Within r²SCAN+rVV10, a rearranged form of fluorinated rutile TiO2(110), with terminal F and bridging F, after replacing 0.9 O per nm² by 2 F each (periodic surface cell, 1.15 nm² in area) (remark: from a provisional projection; sensitive to the slab's thickness) is found to have an initial mean ICOHP of intact Ti–O backbonds, surface Ti later bonded to 1 added F of -4.44 eV and a mean ICOHP of remaining titanium–oxygen back bonds after the modification at surface Ti attached to 1 added F of -4.59 eV.
initially bare monoclinic HfO2(-111), after adsorbing 3.1 HF per nm² (1.31 nm² cell) was studied in r²SCAN+rVV10 (remark: a rebuilt layer, which a real surface needn't reach; from a provisional projection), where its initial mean ICOHP of intact Hf–O backbonds, surface Hf later bonded to 1 added F equals -4.84 eV and its mean ICOHP of remaining hafnium–oxygen back bonds after the modification at surface Hf attached to 1 added F equals -4.33 eV.
Within r²SCAN+rVV10, α-cristobalite SiO2(101) carrying 4.9 Q3 silanols per nm², with 3.7 OH per nm² exchanged for F (periodic surface cell, 1.63 nm² in area) (remark: from a provisional projection) is found to have an initial mean ICOHP of intact Si–O backbonds, surface Si later bonded to 1 added F of -8.98 eV and a mean ICOHP of remaining silicon–oxygen back bonds after the modification at surface Si attached to 1 added F of -9.11 eV.
Within r²SCAN+rVV10, (010)-oriented β-Ga2O3 with a hydroxylated surface (5.8 terminal and 5.8 bridging OH/nm² before exchange) on which chlorine has displaced 2.9 OH/nm² (periodic surface cell, 1.37 nm² in area) (remark: from a provisional projection) is found to have an initial mean ICOHP of intact Ga–O backbonds, surface Ga later bonded to 1 added Cl of -4.82 eV and a mean ICOHP of remaining gallium–oxygen back bonds after the modification at surface Ga attached to 1 added Cl of -4.77 eV.
Within r²SCAN+rVV10, HBr-treated amorphous InGaZnO4 (bare before treatment, 12.0 HBr/nm² adsorbed) (periodic surface cell, 1.16 nm² in area) (remark: a rebuilt layer, which a real surface needn't reach; from a provisional projection; one patch of a glass that a learned potential made) is found to have a mean pre-modification ICOHP of the unbroken back bonds to O for a lifted surface Ga atom that binds 1 added Br of -5.90 eV and a mean post-modification ICOHP of the unbroken back bonds to oxygen for a lifted surface gallium atom bonded to 1 of the added bromine atoms of -5.51 eV.
Within r²SCAN+rVV10, HF-treated amorphous Al2O3 (bare before treatment, 0.9 HF/nm² adsorbed) (periodic surface cell, 1.11 nm² in area) (remark: a rebuilt layer, which a real surface needn't reach; from a provisional projection; one patch of a glass that a learned potential made) is found to have an initial mean ICOHP of intact Al–O backbonds, surface Al later bonded to 1 added F of -6.67 eV and a mean ICOHP of remaining aluminum–oxygen back bonds after the modification at surface Al attached to 1 added F of -5.74 eV.
Within r²SCAN+rVV10, the clean (111) surface of cubic bixbyite In2O3 following hydrogen adsorption to a coverage of 13.5 atoms/nm² (periodic surface cell, 1.78 nm² in area) (remark: a rebuilt layer, which a real surface needn't reach; electrons probably enter the slab's conduction band, so it's sensitive to the cell and method; from a provisional projection) is found to have an initial mean ICOHP of intact In–O backbonds, surface In later bonded to 1 added H of -3.75 eV and a mean ICOHP of remaining indium–oxygen back bonds after the modification at surface In attached to 1 added H of -3.29 eV.
Within r²SCAN+rVV10, initially bare rutile SnO2(110), after replacing 1.6 O per nm² by 2 Cl each (1.29 nm² cell) (remark: from a provisional projection; sensitive to the slab's thickness) is found to have an initial mean ICOHP of intact Sn–O backbonds, surface Sn later bonded to 1 added Cl of -4.54 eV and a mean ICOHP of remaining tin–oxygen back bonds after the modification at surface Sn attached to 1 added Cl of -4.61 eV.
initially bare wurtzite ZnO(10-10), after adsorbing 17.9 H per nm² (1.34 nm² cell) was studied in r²SCAN+rVV10 (remark: a rebuilt layer, which a real surface needn't reach; from a provisional projection), where its mean pre-modification ICOHP of the unbroken back bonds to O for a lifted surface Zn atom that binds 2 added H equals -2.20 eV and its mean post-modification ICOHP of the unbroken back bonds to oxygen for a lifted surface zinc atom bonded to 2 of the added hydrogen atoms equals -2.09 eV.
hydroxylated m-ZrO2(-111) (4.5 bridging OH nm⁻²) after exchange of 3.0 OH nm⁻² for Cl (periodic surface cell, 1.33 nm² in area) was studied in r²SCAN+rVV10 (remark: from a provisional projection), where its initial mean ICOHP of intact Zr–O backbonds, surface Zr later bonded to 1 added Cl equals -3.94 eV and its mean ICOHP of remaining zirconium–oxygen back bonds after the modification at surface Zr attached to 1 added Cl equals -4.08 eV.
the initially clean (110) surface of RuO2 after 0.9 O per nm² have each been replaced by 2 Cl (periodic surface cell, 1.18 nm² in area) was studied in r²SCAN+rVV10 (remark: from a provisional projection), where its initial mean ICOHP of intact Ru–O backbonds, surface Ru later bonded to 1 added Cl equals -4.02 eV and its mean ICOHP of remaining ruthenium–oxygen back bonds after the modification at surface Ru attached to 1 added Cl equals -3.99 eV.